| Crystal | Space group | Method | Result |
|---|---|---|---|
| hexagonal thallium(I) orthoborate | P63/m, #176 | r2SCAN | electron mass (in the ab plane) 0.35 m_e; electron mass (along c) 0.49 m_e |
| triclinic FeCrF5 | P-1, #2 | r2SCAN+U | electron mass (along [101]) 0.62 m_e; electron mass (at 11° from [110]) 4.4 m_e; electron mass (at 10° from [1−1−1]) 6.1 m_e |
| tetragonal Ca2TeSe | P4/mmm, #123 | r2SCAN+rVV10 | electron mass (in the ab plane) 0.31 m_e; electron mass (along c) 0.65 m_e |
| monoclinic Sr2CaTi3O9 | Pm, #6 | r2SCAN | electron mass (along [101]) 0.66 m_e; electron mass (along b) 0.87 m_e; electron mass (along [10−1]) 3.8 m_e |
| K3V(O2)4 | I-42m | r2SCAN | electron mass (in the ab plane) 5.4 m_e; electron mass (along c) 10 m_e |
| hexagonal Ba4Sm4Zn3PtO15 | P63mc, #186 | r2SCAN | electron mass (in the ab plane) 6.7 m_e; electron mass (along c) 9.3 m_e |
| monoclinic Rb2CdSbH | P21/m, #11 | r2SCAN+rVV10 | electron mass (along b) 0.11 m_e; electron mass (at 2° from the normal to the bc plane) 0.82 m_e; electron mass (at 2° from c) 1.4 m_e |
| trigonal Cs3Li2PbF9 | P-3m1, #164 | r2SCAN | electron mass (in the ab plane) 1.3 m_e; electron mass (along c) 2.9 m_e |
| triclinic NpSe4Cl6 | P-1, #2 | r2SCAN+rVV10 | electron mass (at 20° from c) 3.4 m_e; electron mass (at 19° from [111]) 7.7 m_e; electron mass (at 4° from [1−10]) 29 m_e |
| rhombohedral K2MnSnI6 | R-3, #148 | r2SCAN+U+rVV10 | electron mass (in the ab plane) 0.68 m_e; electron mass (along c) 0.58 m_e |
| monoclinic Ba2PbWO6 | C2/m, #12 | r2SCAN | electron mass (at 9° from the normal to the ab plane) 0.56 m_e; electron mass (along b) 0.72 m_e; electron mass (at 9° from a) 0.86 m_e |
| monoclinic K2TcBr2Cl4 | C2/m, #12 | r2SCAN+rVV10 | electron mass (along b) 1.9 m_e; electron mass (along c) 2.4 m_e |
| monoclinic TlFeVSe3 | P21/m, #11 | r2SCAN | electron mass (along b) 3.0 m_e; electron mass (at 8° from c) 12 m_e; electron mass (at 8° from the normal to the bc plane) 32 m_e |
| monoclinic TlHgRuCl6 | C2, #5 | r2SCAN+rVV10 | electron mass (along b) 3.0 m_e; electron mass (at 2° from c) 5.1 m_e; electron mass (at 2° from the normal to the bc plane) 25 m_e |
| monoclinic FeV2O6 | P21/c, #14 | r2SCAN+U | electron mass (along b) 7.0 m_e; electron mass (at 6° from c) 15 m_e; electron mass (at 6° from the normal to the bc plane) 30 m_e |
| monoclinic CsH5P2O6 | C2/c, #15 | r2SCAN | electron mass (along b) 0.90 m_e; electron mass (at 9° from the normal to the bc plane) 0.92 m_e; electron mass (at 9° from c) 2.5 m_e |
| Ca3V2Si4O14 | C2/c | r2SCAN+U | electron mass (along c) 4.3 m_e |
| triclinic BaNiCo2F8 | P-1, #2 | r2SCAN+U | electron mass (at 8° from b) 2.2 m_e; electron mass (at 9° from the normal to the bc plane) 3.6 m_e; electron mass (at 7° from c) 7.1 m_e |
| monoclinic Rb2TmYSe4 | P2/m, #10 | r2SCAN+rVV10 | electron mass (along b) 0.48 m_e; electron mass (at 4° from a) 0.50 m_e; electron mass (at 4° from the normal to the ab plane) 0.70 m_e |
| monoclinic BaRh2Si9 | C2/c, #15 | r2SCAN | electron mass (at 7° from a) 0.54 m_e; electron mass (along b) 0.65 m_e; electron mass (at 7° from the normal to the ab plane) 1.8 m_e |
| monoclinic PdRuBr6 | C2/m, #12 | r2SCAN+rVV10 | electron mass (along [101]) 1.3 m_e; electron mass (along [10−1]) 3.2 m_e; electron mass (along b) 24 m_e |
| monoclinic Cm(CN2)Cl | P21/m, #11 | r2SCAN | electron mass (at 12° from a) 9.3 m_e; electron mass (along b) 16 m_e; electron mass (at 12° from the normal to the ab plane) 38 m_e |
| tetragonal K4RhO5 | I4, #79 | r2SCAN | electron mass (in the ab plane) 32 m_e |
| monoclinic Rb3VO(CO3)(O2)2 | Cm, #8 | r2SCAN | electron mass (along b) 12 m_e; electron mass (at 13° from c) 12 m_e; electron mass (at 13° from the normal to the bc plane) 19 m_e |
| trigonal SrYPuO6 | P-31c, #163 | r2SCAN | electron mass (in the ab plane) 16 m_e; electron mass (along c) 27 m_e |
| benavidesite (Pb4MnSb6S14) | - | r2SCAN | electron mass (at 2° from a) 0.25 m_e; electron mass (at 2° from the normal to the ab plane) 1.9 m_e; electron mass (along b) 2.5 m_e |
| orthorhombic KLi2As | Pmmn, #59 | r2SCAN | electron mass (along b) 0.23 m_e; electron mass (along c) 0.29 m_e; electron mass (along a) 0.38 m_e |
| trigonal NaAgZrCl6 | P-31c, #163 | r2SCAN+rVV10 | electron mass (in the ab plane) 3.7 m_e |
| monoclinic Cs3TbTm2Se6 | C2/m, #12 | r2SCAN+rVV10 | electron mass (along a) 0.42 m_e; electron mass (along b) 0.42 m_e; electron mass (normal to the ab plane) 0.54 m_e |
| monoclinic PbNpBr6 | C2/m, #12 | r2SCAN+rVV10 | electron mass (along [10−1]) 0.68 m_e; electron mass (along [101]) 5.0 m_e |
| triclinic Bi2Cu5B4O14 | P-1, #2 | r2SCAN | electron mass (at 13° from the normal to the bc plane) 11 m_e; electron mass (at 29° from the normal to the ab plane) 14 m_e; electron mass (at 32° from b) 34 m_e |
| C14H8Br2F2O2 | P21/c | r2SCAN+rVV10 | electron mass (along b) 1.5 m_e; electron mass (normal to the bc plane) 5.7 m_e; electron mass (along c) 42 m_e |